We ran DFT-PBEsol on ZnInAlO4 (space group Imma, #74) (uniaxial [010] strain of -4.5%) (remark: doubtful) and found that its harmonic mean of the directional hole effective masses is 1.731 m₀.

When Bi2WO6 (space group Cmce, #64) (uniaxial [001] strain of +1%) is calculated with DFT-PBEsol (remark: doubtful), the harmonic mean of the directional hole effective masses is 1.617 m₀.

When SnSi7C8 (space group Pm, #6) is calculated with DFT (LDA), the harmonic mean of the directional hole effective masses is 0.673 m₀.

When ZrTiO4 (space group P21/m, #11) (P = 5 GPa) is calculated with DFT-PBE (remark: doubtful), the harmonic mean of the directional hole effective masses is 2.381 m₀.

When CdBeSSe (space group P3m1, #156) is calculated with DFT-PBE, the harmonic mean of the directional hole effective masses is 0.366 m₀, the G_H is 22.94 GPa, the Young's modulus (Voigt–Reuss–Hill average) is 60.65 GPa, the elastic constant C11 is 74.70 GPa and the elastic constant C12 is 41.23 GPa.

When Ba3Si6N2O12 (space group P-3) (+2% uniaxial strain along [1-100], other dimensions held) is calculated with DFT-r2SCAN (remark: doubtful), the harmonic mean of the directional hole effective masses is 1.952 m₀.

We ran SCAN on cubic LaAlO3 (space group Pm-3m, #221) (uniaxial [110] strain of +1%) and found that its harmonic mean of the directional hole effective masses is 0.916 m₀.

We ran GLLB-SC on GeSi3O8 (space group P-4m2) (at 9 GPa) (remark: doubtful) and found that its harmonic mean of the directional hole effective masses is 2.156 m₀.

When marcasite-type RuP2 (space group Pnnm, #58) is calculated with TPSS (remark: doubtful), the harmonic mean of the directional hole effective masses is 0.319 m₀.

We ran DFT-PBE on Sc2In3BN6 (space group Cm, #8) and found that its harmonic mean of the directional hole effective masses is 0.697 m₀.

We ran DFT-PBEsol on tetragonal BaTiO3 (uniaxial [001] strain of +1.6%) (remark: doubtful) and found that its harmonic mean of the directional hole effective masses is 1.282 m₀.

We ran optB88-vdW on BaTeF6 (space group Fdd2, #43) (uniaxial [010] strain of +1%) (remark: doubtful) and found that its harmonic mean of the directional hole effective masses is 6.449 m₀.